{"compound": "Ba2ZnNbO6", "space_group": "Fm-3m", "method": "DFT (r2SCAN)", "electronic density of states at the Fermi level N(E_F) [per eV per atom]": 0.48}